DFT results

Calculations on CdHgGe2P3As (P1) with WC (remark: doubtful: it includes the strain energy of another functional's geometry) yield an enthalpy of formation of -0.03 eV atom⁻¹.
Calculations on AsBiPbSe5 (No. 2) with HSE06 yield an enthalpy of formation of -0.25 eV atom⁻¹.
Calculations on InSSb3Te5 (No. 8) with optB88-vdW yield an enthalpy of formation of -0.20 eV atom⁻¹.
With LAK, we obtain for HfO5W (No. 12) (Cm configuration, 86% heteroatomic pairs) (remark: doubtful: it includes the strain energy of another functional's geometry) an enthalpy of formation of -3.03 eV atom⁻¹.
With PET-OMAD-S (machine-learned potential), we obtain for Cd2SSn2Te3 (No. 47) an enthalpy of formation of -0.32 eV atom⁻¹.
With vdW-DF3-opt2, we obtain for AuIn4Pd2 (No. 12) an enthalpy of formation of -0.33 eV atom⁻¹.
With PBEsol, we obtain for SiW (No. 198) an enthalpy of formation of -0.27 eV atom⁻¹.
With HSE06, we obtain for Co2Cu2Mn3Pt (No. 42) (remark: doubtful: it includes the strain energy of another functional's geometry) an enthalpy of formation of 0.04 eV atom⁻¹.
Calculations on I6Li2Te (No. 148) with r2SCAN+D3(BJ) yield an enthalpy of formation of -0.96 eV atom⁻¹.
Calculations on BaNa6P (R-3m) with r2SCAN yield an enthalpy of formation of -0.11 eV atom⁻¹.
With WC, we obtain for Mo2V (No. 11) an enthalpy of formation of -0.09 eV atom⁻¹.
With MACE-MPA-0 (machine-learned potential), we obtain for Cd2MgO5Zn2 (No. 20) an enthalpy of formation of -1.62 eV atom⁻¹.